r2SCAN+rVV10 predicts that orthorhombic Sr4TiCoO8 in Cmmm, No. 65 has a calculated width of the largest electronic gap close to EF of 0.531 eV and a calculated occupied-unoccupied gap of 0.531 eV.